Computed values

| compound | symmetry | system | method | calculated band gap [eV] |
|---|---|---|---|---|
| Li₃NbS₄ | #215 | +1.5% biaxial strain parallel to (001) | HSE06@PBE | 4.1 |
| ScInN2 | R-3m | - | DFT (r2SCAN) | 2.3 |